Computed values

We ran PET-OMat-S (machine-learned potential) on SnGe7S2Se4Te2 in I4mm, #107 (remark: doubtful: the cell and its end members may not have kept one structure) and found that its energy of mixing from Sn4SSe2Te and Ge4SSe2Te in the P4mm structure is -3.811 meV/atom.
We ran GGA-PBEsol on Sn3Ge5S2Se4Te2 in I4mm, #107 (remark: doubtful: the cell and its end members may not have kept one structure) and found that its energy of mixing from Sn4SSe2Te and Ge4SSe2Te in the P4mm structure is -4.300 meV/atom.